reaction Ru(cymene)* + O* → Ru* + cyclo[C(CH(CH3)2)CHCHC(CH3)(O)CHCH]* on Ru(10-15), cymene: p-cymene | harmonic transition-state theory on r2SCAN+rVV10//rev-vdW-DF2 (remark: the same calculation in rev-vdW-DF2 missed its lab check on barriers; an adsorbate's ring lies on the surface, and has nearly left its metal; only an estimate, as no saddle converged) | log10 of the forward rate constant in s⁻¹ at 200 °C, per site at unit coverages -21.8 | log10 of the forward rate constant in s⁻¹ at 300 °C, per site at unit coverages -15.8 | log10 of the forward rate constant in s⁻¹ at 400 °C, per site at unit coverages -11.6
dissociation of adsorbed CH3CH(CH3)OH into adsorbed CH3CH(CH2)OH and H on CO-precovered Ir(111) (7.8 CO per nm²), in-plane cell area 1.03 nm² | harmonic transition-state theory on optB88-vdW//rev-vdW-DF2 (remark: the same calculation in rev-vdW-DF2 missed its lab check on clean surfaces' barriers; the layer rearranges into a higher form than its reference, and a lower one may exist; may be too fast, as any rise to the separated fragments isn't counted) | log10(k_f/s⁻¹) at 200 °C 0.9 | log10(k_f/s⁻¹) at 300 °C 2.9 | log10(k_f/s⁻¹) at 400 °C 4.3 | log₁₀ of the reaction probability per gas-surface collision at 300 °C, without blocking by the layer -9.7
Mo((CH3)3CN)2Cl2* → Mo((CH3)3CN)2Cl* + Cl* over Mo(110) at 11.4 preadsorbed O per nm², in-plane cell area 1.75 nm² | harmonic transition-state theory on r2SCAN+rVV10//rev-vdW-DF2 (remark: the same calculation in rev-vdW-DF2 missed its lab check on clean surfaces' barriers; the layer rearranges into a higher form than its reference, and a lower one may exist; it may split as it lands; the layer has a lower arrangement that the search missed; the barrier may be too high, as the path starts above the reactants' lowest state; may be too fast, as any rise to the separated fragments isn't counted) | log10(k_f/s⁻¹) at 200 °C 3.3 | log10(k_f/s⁻¹) at 300 °C 5.2 | log10(k_f/s⁻¹) at 400 °C 6.6
reaction Rh(hfac)(CO)2* → Rh(CO)2* + hfac* on Rh(111) precovered with 5.7 CO per nm², 1.57 nm² cell, hfac: hexafluoroacetylacetonate | harmonic transition-state theory on rev-vdW-DF2 (remark: this method missed its lab check on clean surfaces' barriers; the barrier may be too high, as the path starts above the reactants' lowest state; may be too fast, as any rise to the separated fragments isn't counted) | log10(k_f/s⁻¹) at 200 °C 3.0 | log10(k_f/s⁻¹) at 300 °C 4.6 | log10(k_f/s⁻¹) at 400 °C 5.7 | log₁₀ of the reaction probability per gas-surface collision at 300 °C, without blocking by the layer 0.0